TM gives Sc2Se2Te (Immm, No. 71) a mean electron mass of 0.58 m_e.
r²SCAN gives Nb4MoTa19C12 (P3m1, No. 156) a density of states within about 0.4 eV of the Fermi level of 0.285 states/eV per atom.
PET-OMAD-S+D3(BJ) (machine-learned potential) gives MoW2Se4Te2 (Cm, No. 8) a shear modulus (Hill average) of 43.74 GPa, a Young's modulus (Hill average) of 109.1 GPa, a highest zone-centre vibration of the computed cell of 313.9 cm⁻¹ and a Poisson's ratio (Hill average) of 0.247.
r²SCAN predicts that neutral interstitial H in CdPb2Se2Te (P-3m1, No. 164) (24-atom cell) has a largest shift of a host atom of 0.358 Å.
r²SCAN+D3(BJ)-ATM predicts that VSr3Si2O8 (P-3m1, No. 164) has a largest spin moment on one atom of 2.345 μB.
WC predicts that the Sn4NiLa2 (010) surface (Amm2, No. 38) (11.3 Å film) has a computed band gap of 0.0 eV.
GGA-PBEsol gives a Cr-for-vanadium substitution in V2MgP2O10 (C2/m, No. 12) (1 in 6) a substitution energy of 2.0 eV.
HSE gives BaCaP2 (P-6m2) a lattice constant a of 4.655 Å, a lattice constant c of 6.175 Å, a density of 3.430 g/cm³, a mean distance to the nearest neighbour of 2.704 Å and a mean distance from P to its nearest neighbour of 2.290 Å.
r²SCANh predicts that Al2Ga3B10P15 (P1, No. 1) (far pair) has a computed widest gap near the Fermi level of 1.423 eV and a computed gap between filled and empty levels of 1.423 eV.
mBEEF gives ordered BaAs1.5P1.5 (Cm, No. 8) a hole mass (harmonic mean over directions) of 0.970 m_e and an energy of mixing from BaP3 and BaAs3 in the C2/m structure of 36.38 meV/atom.
HSE predicts that a neutral missing Hf atom (next to 2 S and 4 Se) in a sheet of TaHf2SSe5 (27-atom cell) (remark: doubtful) has a density of states within about 0.4 eV of the Fermi level of 0.193 states/eV per atom.
GGA-PBEsol gives a Sr-for-Ba substitution (site 1 of 2) in Ru2Ba3NaO9 (P-3m1, No. 164) (1 in 6) a substitution energy of 0.2 eV.
GGA-PBEsol predicts that the Pt2TiZrSi2 (11-20) surface (R3m, No. 160) (4.2 Å film) has a work function of 3.8 eV.
r²SCAN+rVV10 gives a Pt-for-Ru substitution (next to 6 Ru and 8 Ti) in Ru3Ti2Sc (P4/mmm, No. 123) (1 in 12) a substitution energy of -0.8 eV.
vdW-DF gives a neutral F vacancy (site 2 of 2) in Rb3BiF6 (R3) (30-atom cell) a net spin moment of the cell of 1 μB and a largest spin moment on one atom of 0.589 μB.
GGA-PBEsol gives AlZnAsSe (R3m, No. 160) an elastic constant C13 of 37.81 GPa, an elastic constant C33 of 129.1 GPa, an elastic constant C44 of 30.13 GPa, a Poisson's ratio (Hill average) of 0.285, a longitudinal speed of sound in a polycrystal of 5.016 km/s and a transverse speed of sound in a polycrystal of 2.752 km/s.
GGA-PBEsol gives In3PSb2 (P-3m1) a volume of 25 Å³/atom.
optPBE-vdW gives a neutral Rb interstitial in RbHS (R3m) (36-atom cell) (remark: doubtful: the moment doesn't fit the electron count, so bands are partly filled on this k-mesh) a net spin moment of the cell of 0.749 μB and a largest spin moment on one atom of 0.082 μB.
rSCAN predicts that a Si-for-N substitution (site 2 of 4) in ordered In0.75Ga0.25N (P3m1, No. 156) (1 in 16) (remark: doubtful: it includes the strain energy of another functional's geometry) has a substitution energy of 3.8 eV.
HISS gives the Ga4Mn3 (0001) surface (R-3m, No. 166) (13.0 Å film) (remark: doubtful) a work function of 5.1 eV.
PBEsol+DMFT gives neutral interstitial He in MoCu6O8 (Pm-3, No. 200) (30-atom cell) a largest lasting moment of a d shell in the paramagnet of 1.853 μB and a largest instantaneous moment of a d shell of 2.205 μB.
HSE gives the CuRh3Sc4 (110) surface (P4/mmm, No. 123) (4.5 Å film) a density of states within about 0.2 eV of the Fermi level of 0.347 states/eV per atom.
DFT-LDA predicts that the Al2Ga3PAs4 (010) surface (Cm, No. 8) (4.0 Å film) (remark: doubtful: it includes the strain energy of another functional's geometry) has a surface energy of 0.7 J/m2.
HSE predicts that BaScCuSe3 (P21/m) has a mean distance from Cu to its 6 nearest neighbours of 2.574 Å.